DFT results

1. Zr$_{2}$Ir$_{2}$AlGa$_{3}$ in Cm, #8: PBEsol formation energy -0.73 eV/atom
2. Fe$_{2}$P$_{2}$O$_{7}$, slab model of the (010) surface, thickness ~12 Å, Co replacing the outermost Fe atoms: HSE06 calculated band gap 2.34 eV
3. Nb$_{2}$CrMn in Fm$\bar{3}$m, #225, neutral Mn vacancy, supercell of 32 atoms: PBEsol density of states within about 0.4 eV of the Fermi level 0.871 states/eV per atom
4. Ru$_{2}$O$_{5}$ in C2/m, #12: r²SCAN density of states within about 0.2 eV of the Fermi level 0.353 states/eV per atom
5. WMo3S3Se5 in P1, neutral Se-on-S antisite (site 3 of 3), 24-atom cell, from the pure elements: rVV10 formation energy 0.59 eV
6. BaCaMg in I4mm, Cu substituting for Mg, 1 in 9: r²SCAN density of states within about 0.4 eV of the Fermi level 1.017 states/eV per atom
7. Rh2Al5 in P63/mmc, Pd substituting for Al (next to 8 Al and 4 Rh), 1 in 20: HSE06 substitution energy 0.01 eV
8. Ni$_{6}$In$_{2}$C in P4/mmm, #123, neutral Ni vacancy (12-fold site), 36-atom simulation cell, with respect to the elemental phases: r2SCAN+rVV10 formation energy 0.70 eV
9. Nb3WMo8 in Immm, (001) surface, 14.2 Å film: PBEsol surface energy 3.75 J/m2
10. KAs in P2$_{1}$2$_{1}$2$_{1}$, #19, neutral K vacancy (5-fold site), supercell of 32 atoms: r²SCAN mean outward shift of the defect site's first shell of neighbours 0.024 Å, largest shift of a host atom 0.328 Å
11. Tl$_{5}$F$_{3}$Br$_{2}$ in C2/m, #12: HSE06 electron effective mass 0.48 m_e
12. double perovskite Ba$_{2}$CdTeO$_{6}$, neutral O vacancy, supercell of 30 atoms: PBE0 calculated gap between filled and empty levels 1.214 eV
13. Ga$_{6}$NP$_{3}$As$_{2}$ in Pm, #6, Si-for-Ga substitution (site 5 of 6), 1 out of 12: LDA calculated gap between filled and empty levels 0.000 eV
14. HfZrCSi in P4/mmm, #123, (110) surface, 12.5 Å thick layer: HSE06 density of states within about 0.2 eV of the Fermi level 0.161 states/eV per atom
15. Sr5MgZn2 in Fmmm, Zr substituting for Sr (9-fold site), 1 in 20: HSE06 density of states within about 0.4 eV of the Fermi level 0.898 states/eV per atom
16. YCoSi in P4/nmm, #129, Ti-for-Y substitution, 1 out of 8: PBEsol substitution energy 0.56 eV